DFT results

Ba3 In1 S6 Tb1 in R3̄c, No. 167 by r2SCAN+rVV10 shifted to the HSE06 gap (remark: 4f levels left out) => onset of direct absorption at 1 per μm 3.66 eV, calculated onset above band gap 0.20 eV, onset of direct absorption at 10 per μm 3.79 eV, direct absorption at 589 nm 0.00 per μm, efficiency of an ideal solar cell 0.5 μm thick by direct absorption 0.7 %
Li4Ta3NbO12 in R3 by r2SCAN shifted to the HSE06 gap => onset of direct absorption at 1 per μm 5.25 eV, calculated onset above band gap 0.05 eV, onset of direct absorption at 10 per μm 5.52 eV, direct absorption at 589 nm 0.00 per μm, efficiency of an ideal solar cell 0.5 μm thick by direct absorption 0.0 %
Rb1 S2 in I4̄2d, No. 122 by r2SCAN+rVV10 shifted to the HSE06 gap => onset of direct absorption at 1 per μm 3.19 eV, calculated onset above band gap 0.18 eV, onset of direct absorption at 10 per μm 3.77 eV, direct absorption at 589 nm 0.00 per μm, efficiency of an ideal solar cell 0.5 μm thick by direct absorption 3.1 %
Be1 F6 Tl1 Y1 in P2₁/m, No. 11 by r2SCAN shifted to the HSE06 gap => onset of direct absorption at 1 per μm 6.86 eV, calculated onset above band gap 0.16 eV, onset of direct absorption at 10 per μm 6.90 eV, direct absorption at 589 nm 0.00 per μm, efficiency of an ideal solar cell 0.5 μm thick by direct absorption 0.0 %
KNaAmNbO5 in P4/nmm by r2SCAN shifted to the HSE06 gap => onset of direct absorption at 1 per μm 3.75 eV, calculated onset above band gap 0.11 eV, onset of direct absorption at 10 per μm 5.20 eV, direct absorption at 589 nm 0.00 per μm, efficiency of an ideal solar cell 0.5 μm thick by direct absorption 0.3 %
barytocalcite barium calcium carbonate by r2SCAN shifted to the HSE06 gap => onset of direct absorption at 1 per μm 7.45 eV, calculated onset above band gap 0.73 eV, onset of direct absorption at 10 per μm 8.20 eV, direct absorption at 589 nm 0.00 per μm, efficiency of an ideal solar cell 0.5 μm thick by direct absorption 0.0 %
F8 Li2 Na1 Si1 in P2/m, No. 10 by r2SCAN shifted to the HSE06 gap => onset of direct absorption at 1 per μm 4.02 eV, calculated onset above band gap 0.23 eV, onset of direct absorption at 10 per μm 5.27 eV, direct absorption at 589 nm 0.00 per μm, efficiency of an ideal solar cell 0.5 μm thick by direct absorption 0.0 %
CPO2NF2 in I-4 by r2SCAN+rVV10 shifted to the HSE06 gap => onset of direct absorption at 1 per μm 7.85 eV, calculated onset above band gap 0.02 eV, onset of direct absorption at 10 per μm 7.99 eV, direct absorption at 589 nm 0.00 per μm, efficiency of an ideal solar cell 0.5 μm thick by direct absorption 0.0 %
NiSnO3 in R-3 by r2SCAN+U shifted to the HSE06 gap => onset of direct absorption at 1 per μm 4.01 eV, calculated onset above band gap 0.59 eV, onset of direct absorption at 10 per μm 4.82 eV, direct absorption at 589 nm 0.00 per μm, efficiency of an ideal solar cell 0.5 μm thick by direct absorption 0.2 %
TlSn2MoF8 in P-1 by r2SCAN+U shifted to the HSE06 gap => onset of direct absorption at 1 per μm 3.11 eV, calculated onset above band gap 0.42 eV, onset of direct absorption at 10 per μm 3.77 eV, direct absorption at 589 nm 0.00 per μm, efficiency of an ideal solar cell 0.5 μm thick by direct absorption 3.0 %
Al1 Mg1 O4 V1 in Imma, No. 74 by r2SCAN+U shifted to the HSE06 gap => onset of direct absorption at 1 per μm 3.21 eV, calculated onset above band gap 0.21 eV, onset of direct absorption at 10 per μm 5.39 eV, direct absorption at 589 nm 0.00 per μm, efficiency of an ideal solar cell 0.5 μm thick by direct absorption 1.7 %
Cl6 Nb1 O4 Pr3 in P6₃/m, No. 176 by r2SCAN shifted to the HSE06 gap (remark: 4f levels left out) => onset of direct absorption at 1 per μm 4.81 eV, calculated onset above band gap 0.32 eV, onset of direct absorption at 10 per μm 5.27 eV, direct absorption at 589 nm 0.00 per μm, efficiency of an ideal solar cell 0.5 μm thick by direct absorption 0.0 %
F1 H8 N2 O3 P1 in Pna2₁, No. 33 by r2SCAN+rVV10 shifted to the HSE06 gap => onset of direct absorption at 1 per μm 7.62 eV, calculated onset above band gap 0.97 eV, onset of direct absorption at 10 per μm 8.67 eV, direct absorption at 589 nm 0.00 per μm, efficiency of an ideal solar cell 0.5 μm thick by direct absorption 0.0 %
In1 O6 Sc1 Te1 in P3̄1c, No. 163 by r2SCAN shifted to the HSE06 gap => onset of direct absorption at 1 per μm 3.93 eV, calculated onset above band gap 0.19 eV, onset of direct absorption at 10 per μm 5.22 eV, direct absorption at 589 nm 0.00 per μm, efficiency of an ideal solar cell 0.5 μm thick by direct absorption 0.1 %
Hg3SiO2F6 in P-3m1 by r2SCAN+rVV10 shifted to the HSE06 gap => onset of direct absorption at 1 per μm 3.97 eV, calculated onset above band gap 0.17 eV, onset of direct absorption at 10 per μm 5.71 eV, direct absorption at 589 nm 0.00 per μm, efficiency of an ideal solar cell 0.5 μm thick by direct absorption 0.0 %
F9 K3 Mg2 V1 in P3̄m1, No. 164 by r2SCAN+U shifted to the HSE06 gap => onset of direct absorption at 1 per μm 7.38 eV, calculated onset above band gap 3.29 eV, onset of direct absorption at 10 per μm 9.50 eV, direct absorption at 589 nm 0.00 per μm, efficiency of an ideal solar cell 0.5 μm thick by direct absorption 0.0 %
C₆H₁₄Mn₂N₂O₁₀P₂ in P2₁/c, No. 14 by r2SCAN+rVV10 shifted to the HSE06 gap => onset of direct absorption at 1 per μm 3.86 eV, calculated onset above band gap 0.03 eV, onset of direct absorption at 10 per μm 4.15 eV, direct absorption at 589 nm 0.00 per μm, efficiency of an ideal solar cell 0.5 μm thick by direct absorption 0.1 %
Ag1 Co1 H6 K2 in P3̄m1, No. 164 by r2SCAN shifted to the HSE06 gap => onset of direct absorption at 1 per μm 3.48 eV, calculated onset above band gap 0.11 eV, onset of direct absorption at 10 per μm 4.02 eV, direct absorption at 589 nm 0.00 per μm, efficiency of an ideal solar cell 0.5 μm thick by direct absorption 1.4 %
Sr(SH)Cl in C2/m by r2SCAN+rVV10 shifted to the HSE06 gap => onset of direct absorption at 1 per μm 5.27 eV, calculated onset above band gap 0.21 eV, onset of direct absorption at 10 per μm 5.75 eV, direct absorption at 589 nm 0.00 per μm, efficiency of an ideal solar cell 0.5 μm thick by direct absorption 0.0 %
C₁₈H₁₆O₄ in P1̄, No. 2 by r2SCAN+rVV10 shifted to the HSE06 gap => onset of direct absorption at 1 per μm 3.57 eV, calculated onset above band gap 0.25 eV, onset of direct absorption at 10 per μm 3.62 eV, direct absorption at 589 nm 0.00 per μm, efficiency of an ideal solar cell 0.5 μm thick by direct absorption 1.2 %
Cs3 Nb1 Se4 in Pnma, No. 62 by r2SCAN+rVV10 shifted to the HSE06 gap => onset of direct absorption at 1 per μm 3.06 eV, calculated onset above band gap 0.11 eV, onset of direct absorption at 10 per μm 3.21 eV, direct absorption at 589 nm 0.00 per μm, efficiency of an ideal solar cell 0.5 μm thick by direct absorption 3.8 %
Br8 Pa1 Pb1 Tl2 in P2/m, No. 10 by r2SCAN+rVV10 shifted to the HSE06 gap => onset of direct absorption at 1 per μm 4.48 eV, calculated onset above band gap 1.27 eV, onset of direct absorption at 10 per μm 5.57 eV, direct absorption at 589 nm 0.00 per μm, efficiency of an ideal solar cell 0.5 μm thick by direct absorption 0.1 %
Br4 Cs5 I1 in I4/mmm, No. 139 by r2SCAN+rVV10 shifted to the HSE06 gap => onset of direct absorption at 1 per μm 5.31 eV, calculated onset above band gap 0.34 eV, onset of direct absorption at 10 per μm 5.79 eV, direct absorption at 589 nm 0.00 per μm, efficiency of an ideal solar cell 0.5 μm thick by direct absorption 0.0 %
Fe1 H4 Mo2 N1 O8 in Pnma, No. 62 by r2SCAN+U shifted to the HSE06 gap => onset of direct absorption at 1 per μm 3.94 eV, calculated onset above band gap 0.11 eV, onset of direct absorption at 10 per μm 4.23 eV, direct absorption at 589 nm 0.00 per μm, efficiency of an ideal solar cell 0.5 μm thick by direct absorption 0.1 %
CaSiF₆·2H₂O in P2₁/c, No. 14 by r2SCAN shifted to the HSE06 gap => onset of direct absorption at 1 per μm 9.08 eV, calculated onset above band gap 0.13 eV, onset of direct absorption at 10 per μm 10.42 eV, direct absorption at 589 nm 0.00 per μm, efficiency of an ideal solar cell 0.5 μm thick by direct absorption 0.0 %
Ge1 O24 P6 Ti4 in R3, No. 146 by r2SCAN+U shifted to the HSE06 gap => onset of direct absorption at 1 per μm 4.34 eV, calculated onset above band gap 0.06 eV, onset of direct absorption at 10 per μm 4.52 eV, direct absorption at 589 nm 0.00 per μm, efficiency of an ideal solar cell 0.5 μm thick by direct absorption 0.0 %
Cs1 F6 Ge1 Tl1 in P312, No. 149 by r2SCAN shifted to the HSE06 gap => onset of direct absorption at 1 per μm 6.12 eV, calculated onset above band gap 0.29 eV, onset of direct absorption at 10 per μm 6.14 eV, direct absorption at 589 nm 0.00 per μm, efficiency of an ideal solar cell 0.5 μm thick by direct absorption 0.0 %
Br6 Cd1 Cl2 Sr3 in C2/m, No. 12 by r2SCAN+rVV10 shifted to the HSE06 gap => onset of direct absorption at 1 per μm 4.62 eV, calculated onset above band gap 0.20 eV, onset of direct absorption at 10 per μm 5.27 eV, direct absorption at 589 nm 0.00 per μm, efficiency of an ideal solar cell 0.5 μm thick by direct absorption 0.0 %
S4 Sc1 Si1 Tl1 in P2₁/m, No. 11 by r2SCAN shifted to the HSE06 gap => onset of direct absorption at 1 per μm 3.19 eV, calculated onset above band gap 0.25 eV, onset of direct absorption at 10 per μm 3.80 eV, direct absorption at 589 nm 0.00 per μm, efficiency of an ideal solar cell 0.5 μm thick by direct absorption 3.0 %
Ba9 La2 S12 in C2/m, No. 12 by r2SCAN+rVV10 shifted to the HSE06 gap => onset of direct absorption at 1 per μm 3.31 eV, calculated onset above band gap 0.16 eV, onset of direct absorption at 10 per μm 3.50 eV, direct absorption at 589 nm 0.00 per μm, efficiency of an ideal solar cell 0.5 μm thick by direct absorption 2.0 %
Na2 O6 Pu1 Sr3 in C2/m, No. 12 by r2SCAN shifted to the HSE06 gap => onset of direct absorption at 1 per μm 3.52 eV, calculated onset above band gap 0.12 eV, onset of direct absorption at 10 per μm 5.61 eV, direct absorption at 589 nm 0.00 per μm, efficiency of an ideal solar cell 0.5 μm thick by direct absorption 0.6 %
C₁₆H₁₃BrN₂O₂ in P1̄, No. 2 by r2SCAN+rVV10 shifted to the HSE06 gap => onset of direct absorption at 1 per μm 4.88 eV, calculated onset above band gap 0.04 eV, onset of direct absorption at 10 per μm 5.11 eV, direct absorption at 589 nm 0.00 per μm, efficiency of an ideal solar cell 0.5 μm thick by direct absorption 0.0 %